Formula, System, Theory, Remark, Result
the reaction Si2H6* → SiH3SiH2* + H* on Si-terminated C54-TiSi2(111) precovered with 3.7 N(CH3)2 per nm², 1.36 nm² cell, optB88-vdW//rev-vdW-DF2, "the same calculation in rev-vdW-DF2 missed its lab check on clean surfaces' barriers; the layer rearranges into a higher form than its reference, and a lower one may exist; the barrier may be far too high, as the top wasn't joined to the reactant; no saddle, as the path falls straight to the products", maximum of the proposed path's energy profile (separately adsorbed products set to zero) 1.31 eV; peak energy of the proposed reaction pathway with respect to the gaseous reactant 0.64 eV
HF2⁻-induced splitting of the Si–Si linkage in Si(SiH3)(OH)2-SiH3 (a molecular model of silicon) in water with NH4⁺ present, "3 further explicit waters, etchant at 1 mol/L, its parts already together, associative path", ωB97M-V/C-PCM//B3LYP-D4, this method missed its lab check; the change with temperature is unreliable, "log10 k (Eyring, per bond, k in s⁻¹, 80 °C, 1 M preassociated etchant) 3.5"
homogeneous gas-phase protolytic reaction between MoOCl3 and HI producing MoOCl2I and HCl, -, transition-state theory with Eckart tunneling on ωB97M-V//ωB97X-D3(BJ), this method missed its lab check on rates, "log₁₀ reaction probability per collision (100 °C, high-pressure limit) -4.6; log₁₀ reaction probability per collision (200 °C, high-pressure limit) -4.5; log₁₀ reaction probability per collision (300 °C, high-pressure limit) -4.5; log₁₀ reaction probability per collision (400 °C, high-pressure limit) -4.4"
diamond cubic Si, "Sb–H defect pair (Sb_Si–H_i), net spin 0 μB at charge +2 and 1 μB at charge +1", DD-r2SCAN, "one charge is never the lowest (negative U); the pair isn't bound at some charges; from an extrapolated curve; such barriers missed their lab check, and real ones can be far lower", "classical electron trapping barrier from configuration-coordinate potential energy curves, defect charge +2 before capture 0.79 eV"